Pb₂TeI₂ (P3̄m1, #164)
functional: HSE06 hybrid DFT
calculated least direct gap: 2.00 eV
calculated band gap with spin-orbit coupling: 1.09 eV
calculated least direct gap with spin-orbit coupling: 1.09 eV

Sc₂Nb₄In₃C₃ (C2/c, #15)
functional: r2SCAN meta-GGA
states at the Fermi level per eV per atom of its element (Sc 3d): 0.54
states at the Fermi level per eV per atom of its element (Nb 4d): 0.83
states at the Fermi level per eV per atom of its element (In 5s): 0.027
states at the Fermi level per eV per atom of its element (In 5p): 0.16
states at the Fermi level per eV per atom of its element (C 2p): 0.061

Ba₂Cu₂TeSF₂ (P4mm, #99)
functional: r2SCAN shifted to the HSE06 gap
calculated onset above band gap: 0.38 eV
onset of direct absorption at 10 per μm: 3.27 eV
direct absorption at 589 nm: 0.00 per μm
efficiency of an ideal solar cell 0.5 μm thick by direct absorption: 9.4 %

GaTiSnCl₆ (C2, #5)
functional: r2SCAN+U+rVV10 shifted to the HSE06 gap
calculated onset above band gap: 0.16 eV
onset of direct absorption at 10 per μm: 3.42 eV
direct absorption at 589 nm: 0.00 per μm
efficiency of an ideal solar cell 0.5 μm thick by direct absorption: 8.5 %